Calculations on the 193Ir Mössbauer spectrum of Ti4RhIr3 (I4/mmm) with r²SCAN yield a mean isomer shift δ with respect to metallic iridium of 1.44 mm/s.
With r2SCAN+rVV10, we obtain for monoclinic Ba2CuAsO (P21/m) a K_0 of 57 GPa.